{"compound": "mercury zinc telluride HgZn2Te3", "space_group": "Cc, No. 9", "method": "perturbation theory (r²SCAN)", "ε∞ used in AMSET": 9.3}
{"compound": "rubidium dysprosium niobium oxide Rb3DyNb2O8", "space_group": "P-3m1, No. 164", "method": "DFT-HSE06", "remark": "4f levels left out", "computed minimum vertical gap between the valence and conduction bands [eV]": 6.03}
{"compound": "MgHgSeS", "space_group": "P3m1, No. 156", "method": "perturbation theory (r²SCAN)", "ε∞ used in AMSET": 6.4}
{"compound": "Ti3GeN", "space_group": "Cmcm, No. 63", "system": "gap: HSE06", "method": "Meep, on r²SCAN", "two-pitch best-focus delta of the mask [nm]": 5.5, "contrast for dense lines and spaces on the mask [%]": 95.9}